Calculated properties

Compound  Symmetry  System  Functional  Remark  Result
Ni3Pd3AgBi  Amm2  -  r2SCAN+rVV10  -  density of electronic states g(E) within roughly 0.4 eV on either side of the Fermi level 0.821 states/eV per atom; spin polarisation of the electronic states near the Fermi level -50.34 %; largest atomic spin magnetic moment 0.508 μB; excess enthalpy over a mechanical mixture of P4/mmm Pd6AgBi and P4/mmm Ni6AgBi 41.54 meV per atom
TaNi6Ga  P4/mmm  W incorporated on the Ta sublattice (W(Ta)), 1 in 4  r2SCAN+SOC  doubtful: the average over energy may be far from the value at the Fermi level itself, and can even change the other way  density of electronic states g(E) within roughly 0.4 eV on either side of the Fermi level 0.425 states/eV per atom
Ru2Co4NiPtAl8  I4/mmm  -  DFT (LDA)  -  density of electronic states g(E) within roughly 0.4 eV on either side of the Fermi level 0.406 states/eV per atom; excess enthalpy over a mechanical mixture of P4/mmm RuCo2NiAl4 and P4/mmm RuCo2PtAl4 -1.566 meV per atom
HfCoSi  Pnma  W substituting for Hf, 1 in 8  hybrid DFT (HSE06)  -  density of electronic states g(E) within roughly 0.4 eV on either side of the Fermi level 0.394 states/eV per atom